Computed values

Hf3ZrN (space group Cm); the RPA on formation and cohesion (on r²SCAN's orbitals); E$_{coh}$ (RPA): 6.69 eV/atom